{"formula": "GeSi5", "sg": "Imm2, orthorhombic", "case": "+3% uniaxial strain along [001]", "xc": "CHGNet 0.3.0 (machine-learned potential)", "E_strained − E_unstrained [meV per atom]": 2.731, "uniaxial stress σ (positive in tension) [GPa]": 1.387}
{"formula": "alpha-lead fluoride", "case": "+2.4% biaxial strain in the (001) plane", "xc": "GLLB-SC", "conduction-band effective mass [m_e]": 0.77}
{"formula": "Ti2PbCaO6", "sg": "P4mm, tetragonal", "case": "at 10 GPa", "xc": "DFT (PBE)", "remark": "doubtful", "conduction-band effective mass [m_e]": 0.65}
{"formula": "PdNi", "sg": "R-3m", "case": "on the lattice of CoNi", "xc": "DFT (PBEsol)", "magnetic moment per atom [μB per atom]": 0.47}